Computed values

[DFT-PBE] BAl₅N₆ [#146], neutral Al vacancy (VAl) (site 2 of 3), 48-atom simulation cell: net spin moment of the cell = 3.001 μB, largest spin moment on one atom = 0.478 μB